Relaxed structures from a DFT study of perovskite BaTiO3 with 1 Ta for Ti and 1 N for O in 8 formula units; lowest arrangement found, stress-free

They can include metastable forms, forms that only their symmetry keeps from distorting, and reference structures, such as a clean host or a free molecule. Many lattices were held, and may come from another functional. Learned potentials proposed many of the starting structures, and made any amorphous part.

A crystal, started in the perovskite structure (8 Ba, 1 N, 23 O, 1 Ta and 7 Ti atoms), loosely relaxed in PBEsol with the lattice free:
40
Lattice="8.0194 -0.0025 -0.0018 -0.0025 8.0246 0.0005 -0.0018 0.0005 7.9787" pbc="T T T"
Ba 3.998 0.134 0.04
Ba 7.977 0.135 0.029
Ba 3.98 4.087 0.022
Ba 7.99 4.096 0.01
O 2.024 6.064 0.033
O 2.024 2.086 0.069
O 2.026 0.028 2.019
O 6.034 0.135 1.983
O 0.045 2.101 2.007
O 4.067 2.1 2.007
Ti 1.921 2.189 1.959
O 2.023 4.059 2.018
O 6.037 4.139 1.981
O 0.056 6.109 1.991
O 4.065 6.104 1.989
Ti 1.909 6.187 2.008
Ti 5.938 2.034 2.058
Ti 5.918 6.032 2.075
O 6.029 6.105 3.947
Ba 4.001 0.12 3.993
Ba 7.968 0.119 3.984
O 2.022 2.086 4.011
O 6.039 2.098 3.958
Ba 3.979 4.079 4.011
Ba 7.986 4.092 3.999
O 2.024 6.061 3.982
Ti 1.908 2.072 5.932
O 6.028 0.028 5.971
N 2.023 0.087 6.01
O 0.027 2.09 5.988
O 4.085 2.086 5.988
Ti 5.937 2.189 6.048
O 2.035 4.061 6.016
O 6.025 4.06 5.972
O 4.039 6.069 5.98
O 8.014 6.062 5.979
Ta 1.985 6.196 5.998
Ti 5.983 6.187 6.068
O 6.029 6.107 7.935
O 6.038 2.1 7.956

A crystal, started in the perovskite structure (Ba8TaTi7NO23), relaxed in PBEsol with the lattice free:
{"group": "Cm", "cell": {"a": 11.304, "b": 11.287, "c": 8.063, "beta": 90.17}, "sites": [["Ba", "2a", 0.4948, 0, 0.0065], ["Ba", "2a", 0.4969, 0.5, 0.5008], ["Ba", "2a", 0.4973, 0, 0.5014], ["Ba", "2a", 0.4993, 0.5, 0.0084], ["Ba", "4b", 0.247, 0.2501, 0.5012], ["Ba", "4b", 0.2471, 0.2477, 0.0073], ["N", "2a", 0.2517, 0.5, 0.9998], ["O", "2a", 0.2517, 0, 0.9912], ["O", "2a", 0.2524, 0, 0.4924], ["O", "2a", 0.253, 0.5, 0.494], ["O", "4b", 0.0015, 0.2498, 0.4928], ["O", "4b", 0.0016, 0.2498, 0.9906], ["O", "4b", 0.1255, 0.3734, 0.7441], ["O", "4b", 0.1273, 0.3754, 0.2489], ["O", "4b", 0.1286, 0.1231, 0.746], ["O", "4b", 0.1292, 0.1234, 0.2476], ["O", "4b", 0.3778, 0.3743, 0.7447], ["O", "4b", 0.3784, 0.1258, 0.2472], ["O", "4b", 0.379, 0.1273, 0.7463], ["O", "4b", 0.3801, 0.3719, 0.2487], ["Ta", "2a", 0.2487, 0.5, 0.7638], ["Ti", "2a", 0.2395, 0, 0.7604], ["Ti", "2a", 0.2395, 0.5, 0.2498], ["Ti", "2a", 0.2425, 0, 0.2626], ["Ti", "4b", 0.4916, 0.25, 0.2629], ["Ti", "4b", 0.4937, 0.2461, 0.7611]]}

A crystal, started in the perovskite structure (Ba8TaTi7NO23), relaxed in r2SCAN+rVV10 with the lattice free:
{"group": "Cm", "cell": {"a": 11.342, "b": 11.323, "c": 8.099, "beta": 90.19}, "sites": [["Ba", "2a", 0.4948, 0, 0.0062], ["Ba", "2a", 0.4968, 0.5, 0.5009], ["Ba", "2a", 0.4976, 0, 0.5018], ["Ba", "2a", 0.4997, 0.5, 0.0082], ["Ba", "4b", 0.2472, 0.2503, 0.5014], ["Ba", "4b", 0.2473, 0.2474, 0.0071], ["N", "2a", 0.2514, 0.5, 0.9987], ["O", "2a", 0.2515, 0, 0.9902], ["O", "2a", 0.2522, 0, 0.4919], ["O", "2a", 0.2525, 0.5, 0.4924], ["O", "4b", 0.0013, 0.2498, 0.492], ["O", "4b", 0.0014, 0.2498, 0.9896], ["O", "4b", 0.1255, 0.3736, 0.7442], ["O", "4b", 0.1274, 0.3757, 0.2487], ["O", "4b", 0.1287, 0.1227, 0.7462], ["O", "4b", 0.1295, 0.1231, 0.2478], ["O", "4b", 0.3775, 0.3743, 0.7447], ["O", "4b", 0.3786, 0.126, 0.2475], ["O", "4b", 0.3792, 0.1277, 0.7465], ["O", "4b", 0.3804, 0.3715, 0.2486], ["Ta", "2a", 0.2488, 0.5, 0.7657], ["Ti", "2a", 0.2391, 0.5, 0.2512], ["Ti", "2a", 0.2392, 0, 0.7607], ["Ti", "2a", 0.2423, 0, 0.2635], ["Ti", "4b", 0.4914, 0.25, 0.2636], ["Ti", "4b", 0.4937, 0.2459, 0.7616]]}

A crystal, started in the perovskite structure (Ba8TaTi7NO23), relaxed in LDA with the lattice free:
{"group": "Cm", "cell": {"a": 11.195, "b": 11.187, "c": 7.971, "beta": 90.09}, "sites": [["Ba", "2a", 0.0001, 0, 0.0074], ["Ba", "2a", 0.4951, 0, 0.0061], ["Ba", "2a", 0.4976, 0, 0.5003], ["Ba", "2a", 0.4979, 0.5, 0.4999], ["Ba", "4b", 0.2476, 0.2475, 0.0067], ["Ba", "4b", 0.2476, 0.2498, 0.5002], ["N", "2a", 0.2517, 0.5, 0.0008], ["O", "2a", 0.2514, 0, 0.9933], ["O", "2a", 0.2518, 0, 0.4939], ["O", "2a", 0.2527, 0.5, 0.4957], ["O", "4b", 0.0012, 0.2498, 0.4945], ["O", "4b", 0.0013, 0.2498, 0.9927], ["O", "4b", 0.1249, 0.3731, 0.7446], ["O", "4b", 0.1263, 0.3749, 0.2496], ["O", "4b", 0.1279, 0.1236, 0.7467], ["O", "4b", 0.128, 0.1238, 0.2479], ["O", "4b", 0.3773, 0.1254, 0.2477], ["O", "4b", 0.3778, 0.374, 0.7451], ["O", "4b", 0.378, 0.1266, 0.7469], ["O", "4b", 0.379, 0.3724, 0.2494], ["Ta", "2a", 0.2489, 0.5, 0.7616], ["Ti", "2a", 0.2413, 0, 0.7586], ["Ti", "2a", 0.2417, 0.5, 0.2481], ["Ti", "2a", 0.2444, 0, 0.2605], ["Ti", "4b", 0.4935, 0.2503, 0.2609], ["Ti", "4b", 0.4948, 0.2466, 0.7593]]}
